{"compound": "H–Si(100)(2×1) with one Si–H bond per dimer atom", "system": "F atom (bonded to Si of the surface) of reacted hexafluorobutadiene (split into C4F5 (on Si) and F (on Si)), surface coverage 0.85 nm⁻²", "method": "HSE06 ΔSCF on r2SCAN+rVV10 geometries", "remark": "its lab check passed, but had no case like this; other products may be lower", "BE(F 1s) relative to E_vac of the surface prior to adsorption (single-line experimental calibration) [eV]": 690.39}
{"compound": "a-Si3N4 slab terminated by NH2 (4.3 nm⁻²) and NH (4.3 nm⁻²)", "system": "reaction N-H* + Hf(OtBu)4 → N-Hf(OtBu)3* + tBuOH (Hf(OtBu)4 = tetrakis(tert-butoxo)hafnium) at a full inhibitor layer of butanal (bound by butanal → C4H8O*; 0.9 per nm²), 1.16 nm² surface unit cell", "method": "rev-vdW-DF2//r2SCAN+rVV10", "remark": "not checked against measurements; an unconfirmed saddle; crowded by its periodic images; its edge-sharing tetrahedra may be unusually reactive; one patch of a glass that a learned potential made; the slab has a lower form", "energy barrier with respect to the adsorbed state [eV]": 0.80}
{"compound": "hydroxylated monoclinic ZrO2(-111), with 4.5 bridging OH per nm²", "system": "bis(dimethylamino)dimethylsilane adsorbed, 1.33 nm² cell", "method": "transition-state theory on r2SCAN+rVV10", "remark": "not checked against measurements; includes a rearrangement of the surface", "Ea(molecular desorption, 250 °C) in the Arrhenius rate law [eV]": 1.43, "log10(ν_des / s⁻¹) for desorption of the intact molecule at 250 °C": 21.0, "log10 of the rate constant for non-dissociative desorption in s⁻¹ at 150 °C": 3.9, "log10 of the rate constant for non-dissociative desorption in s⁻¹ at 250 °C": 7.2, "log10 of the rate constant for non-dissociative desorption in s⁻¹ at 350 °C": 9.4, "log10 of the rate constant for non-dissociative desorption in s⁻¹ at 450 °C": 11.0}
{"compound": "a-SiN:H with 20 at.% H (Si44N62H26 model)", "system": "reaction Si-H + H2S → Si-SH + H2 of one molecule with one Si-H bond, one typical site, r(Si–H) = 1.48 Å, CN of attacked Si = 2 H + 2 N, CN of leaving H = 1 Si", "method": "PBE0-D3(BJ) on r2SCAN+rVV10 geometries", "remark": "the same calculation in r2SCAN+rVV10 missed its lab check on reaction energies; the glass is a bond-switching model", "net reaction energy (zero at infinitely separated molecule and glass, byproduct evolved as free gas, exothermic negative) [eV]": -0.04}
{"compound": "Si0.5Ge0.5(100)-p(2×2) (clean, asymmetric-dimer model)", "system": "C atom (bonded to 3 H and C) of intact adsorbed acetic acid, surface coverage 0.82 nm⁻²", "method": "r2SCAN on r2SCAN+rVV10 geometries", "remark": "one random arrangement of the alloy", "net Bader charge of the carbon atom in the ground state [e]": 0.01}
{"compound": "hydroxylated bixbyite In2O3(111) surface with 3.4 bridging OH groups per nm²", "system": "surface In atom (bonded to 5 O; 1.5 Å below the adsorbate-free surface's top heavy atom) beside the adsorbed product of the step O-H* + Hf(NMe2)4 → O-Hf(NMe2)3* + HNMe2, surface coverage 0.56 nm⁻²", "method": "r2SCAN ΔSCF on r2SCAN+rVV10 geometries", "remark": "its lab check passed, but had no case like this; the product may have lower forms; less sure, as electrons probably drifted into a level that the hole pulls down", "indium 3d5/2 core-electron binding energy shift (ΔCEBE) from the same level in the substrate [eV]": 0.50, "relaxation contribution to the In 3d5/2 chemical shift with respect to the substrate peak [eV]": 0.04}
{"compound": "pristine Co(0001)", "system": "bis(ethylcyclopentadienyl)ruthenium adsorbed on a full inhibitor layer of butanethiol (bound by BuSH → C4H9S* + ½ H2; 6.1 per nm²), less one molecule per cell,, A = 1.47 nm², P = 10 Pa", "method": "transition-state theory on rev-vdW-DF2//r2SCAN+rVV10", "remark": "not checked against measurements; with estimated vibrations", "log₁₀ of the equilibrium fractional surface coverage of the undissociated molecule at 250 °C, reactions excluded": -10.4}
{"compound": "reaction Bi(OH)3(g) + e⁻ → Bi(OH)2⁺(g) + OH⁻(g) + e⁻", "method": "ωB97M-V//ωB97X-D3(BJ)", "remark": "not checked against measurements", "thermochemical reaction threshold ΔE(0 K) [eV]": 9.18}
{"compound": "Mo", "space_group": "Im-3m", "system": "interstitial Cl at the 1/2⟨111⟩ 71° mixed dislocation, Burgers vector 1/2⟨111⟩, line along ⟨111⟩, glide plane (110), one defect per 8.1 Å of line", "method": "PBEsol", "nearest-neighbor distance of Cl in the bulk [Å]": 2.15, "Lowdin charge of Cl, bulk [e]": 0.50}
{"compound": "amorphous In-Ga-Zn oxide (In:Ga:Zn = 1:2:1)", "system": "O atom (bonded to 1 In and 2 Ga at 1.83 to 2.16 Å), defect-free, quenched sample 3", "method": "HSE06 on r2SCAN geometries", "remark": "such values missed their lab check; a learned potential made the glass", "¹⁷O QCC (C_Q) [MHz]": 5.49}
{"compound": "electron-induced loss of a singly charged bromine cation from gas-phase RuBr(CO)3 leaving neutral Ru(CO)3 and 2 free electrons", "method": "CCSD(T)//ωB97X-D3(BJ)", "remark": "not checked against measurements", "thermochemical reaction threshold ΔE(0 K) [eV]": 14.63}
{"compound": "Pt incorporated at one Ru lattice site in the surface plane of RuAl(110) with mixed Al–Ru termination", "method": "BEEF-vdW on rescaled rev-vdW-DF2 geometries", "remark": "the same calculation in rev-vdW-DF2 missed its lab check on pure metals", "Pt_Ru defect formation energy with chemical potentials from solid Pt and solid Ru [eV]": -1.57, "energy of the impurity at this site relative to the same kind of site 4.2 Å deep (negative means more stable here) [eV]": -0.37}